Ga8Se5S3 in Cm, neutral S interstitial, 32-atom cell by PBE+D3(BJ) -> largest shift of a host atom 0.810 Å
Al4Se3S in P3m1, Al-site Fe (Fe_{Al}) (site 2 of 4), substituted fraction x = 1/16 by PBE0 (remark: doubtful) -> calculated widest gap near the Fermi level 1.451 eV, net spin moment of the cell 3 μB
WMoS4 in Cm by PBE+D3(BJ) -> formation energy -1.0 eV per atom
SnGeSi2O8 in Cmm2, O-site H (H_{O}) (next to 1 Ge, 1 Si and 1 Sn), H doping level: 12.5% by r²SCAN -> calculated widest gap near the Fermi level 1.861 eV, calculated gap between filled and empty levels 0.000 eV
Ga2AlAs2Sb in Cm by GGA-PBE -> volume 26 Å³ per atom
SbAs7 in Pm, Si substituting for As (site 7 of 7), 1 in 28 by PBE+D3(BJ) -> lattice constant a 6.632 Å, lattice constant b 3.829 Å, lattice constant c 7.237 Å, mean distance from the doped site to its 3 nearest neighbours 2.489 Å, change in volume per atom -0.638 %
Fe3Co2Ni in P4/mmm by LDA -> density of states within about 0.4 eV of the Fermi level 1.181 states/eV per atom, spin polarisation near the Fermi level -63.37 %, largest spin moment on one atom 2.620 μB
Si6CSn3Ge2 in Cm by r²SCAN -> density of states within about 0.4 eV of the Fermi level 0.316 states/eV per atom
In2SeS in R3m, two-dimensional structure, 2 monolayers by PBE+D3(BJ) (remark: doubtful) -> electron affinity 4.8 eV
Zr3CN2 in Immm, (010) face, t_film = 6.9 Å by GGA-PBEsol -> mean distance to the nearest neighbour 2.231 Å, distance between the film's outermost nuclei 4.661 Å, shortest distance between two atoms 2.173 Å
Ti5CN4 in I4/m by MACE-MPA-0 (machine-learned potential) -> formation energy -1.6 eV per atom
Zn2STe in R3m by PET-MAD-S 1.6 (machine-learned potential) -> volume 24 Å³ per atom
thenardite (Na2SO4), (001) face, t_film = 15.6 Å by GGA-PBE -> surface energy 0.3 J/m²
SrAl2Si2 in P-3m1, (11-20) face, t_film = 8.4 Å by GGA-PBEsol -> calculated band gap 0.4 eV
alpha-PbO2-type GeO2 in Pbcn, (100) surface, 6.5 Å film by LDA (remark: doubtful: it includes the strain energy of another functional's geometry) -> surface energy 1.8 J/m²
SnSi5C6 in P3m1, Si-site In (In_{Si}) (site 5 of 5), substituted fraction x = 1/15 by RPBE (remark: doubtful: it includes the strain energy of another functional's geometry) -> substitution energy 3.3 eV